PBEsol gives MgCdTe2(110) in Pmn21 (film thickness 11.9 Å) a CBM depth below vacuum of 3.78 eV.
PBEsol predicts that RbNa2TaSe4(100) in I-42m (film thickness 15.1 Å) has a CBM depth below vacuum of 3.90 eV.
HSE06 gives PbSnSe2(100) in P4/nmm (film thickness 4.4 Å) a CBM depth below vacuum of 3.21 eV.
mBEEF predicts that an atomically thin sheet of HgTeCl in P-1 (3 layers thick) has a CBM depth below vacuum of 4.71 eV.
r2SCAN predicts that Na2PtTe2(010) in Cmc21 (film thickness 11.4 Å) has a CBM depth below vacuum of 3.86 eV.
rVV10 predicts that Mg3ZnO4(100) in P4/nmm (film thickness 4.5 Å) has a CBM depth below vacuum of 4.03 eV.
LDA gives CsTiSeS2(110) in P-1 (film thickness 13.7 Å) a CBM depth below vacuum of 3.91 eV.
HSE06 predicts that the (010) surface of BaMgF4 in Cmcm (14.4 Å film) has a CBM depth below vacuum of 1.01 eV.
HSE06 predicts that TiSiO4(100) in P-421m (film thickness 4.4 Å) has a CBM depth below vacuum of 4.16 eV.
HSE06 gives the (100) surface of Hg2ZnO3 in Cmc21 (15.8 Å film) a CBM depth below vacuum of 4.89 eV.
HISS+SOC gives CdZn3S2Te2(11-20) in P3m1 (film thickness 10.3 Å) a CBM depth below vacuum of 3.43 eV.
r2SCAN gives the (100) surface of Hg4ZnSe2Te3 in Imm2 (6.6 Å film) a CBM depth below vacuum of 4.29 eV.
HSE12 gives Al5PAsSb3(010) in Imm2 (film thickness 8.4 Å) a CBM depth below vacuum of 3.97 eV.
HSE06 predicts that Se incorporated on the Br sublattice (SeBr) (next to 1 Ca and 2 Pb) in a sheet of Ca2PbBr6 (1-in-18 replacement) has a CBM depth below vacuum of 6.26 eV.
PBEsol predicts that YHOSe(100) in P21/m (film thickness 15.4 Å) has a CBM depth below vacuum of 3.11 eV.
r2SCAN gives Rb2SiH5F(100) in I4mm (film thickness 11.4 Å) a CBM depth below vacuum of 1.30 eV.
optB88-vdW predicts that RuIr2Cu2Al4(100) in I-4m2 (film thickness 4.0 Å) has a CBM depth below vacuum of 4.61 eV.
r2SCAN gives the (110) surface of CaYAuGe in F-43m (5.0 Å film) a CBM depth below vacuum of 2.75 eV.
BEEF-vdW predicts that a sheet of Pt3TeS2Se3 in Cm (1 layer) (remark: doubtful) has a CBM depth below vacuum of 4.38 eV.
optPBE-vdW gives a thin (100)-oriented layer of Sr2NiO3Cl (approximately 8 Å thick, with V on the outermost Ni sites) a CBM depth below vacuum of 3.52 eV.
PBEsol+D3 predicts that the (11-20) surface of wurtzite CdO in P63mc (7.2 Å film) has a CBM depth below vacuum of 5.21 eV.
HSE06 predicts that the (100) surface of HoVO4 in I41/amd (3.6 Å film) has a CBM depth below vacuum of 3.21 eV.
r²SCAN+D3(BJ) predicts that the (110) surface of Fr2Se3 in Cmc21 (13.0 Å film) has a CBM depth below vacuum of 2.47 eV.
r2SCAN gives Cs2InCrI6(110) in Fm-3m (film thickness 8.3 Å) (remark: not the ground state) a CBM depth below vacuum of 4.64 eV.
r2SCAN gives BeZn4S5(11-20) in R3m (film thickness 5.6 Å) a CBM depth below vacuum of 3.49 eV.
sX-LDA predicts that α-LiMgN(110) in F-43m (film thickness 5.3 Å) has a CBM depth below vacuum of 3.25 eV.
PBEsol+D3 predicts that the (100) surface of Zn4STe3 in I-42m (8.8 Å film) has a CBM depth below vacuum of 3.72 eV.
HSE06 gives Ni2Ge3O8(110) in C2/m (film thickness 4.9 Å) a CBM depth below vacuum of 4.09 eV.
r²SCAN+D3(BJ) predicts that K2NiF4-type Ca2SiO4(100) (film thickness 3.6 Å) has a CBM depth below vacuum of 1.10 eV.
PBEsol gives SnGe2Se2Te(110) in Cmc21 (film thickness 11.4 Å) a CBM depth below vacuum of 3.68 eV.
HISS predicts that KAsF6(11-20) in R-3m (film thickness 11.2 Å) has a CBM depth below vacuum of 2.81 eV.
WC gives a neutral Se monovacancy (VSe) (6-fold site) in a sheet of Bi2SSe2 (35 atoms/cell) (remark: doubtful) a CBM depth below vacuum of 4.97 eV.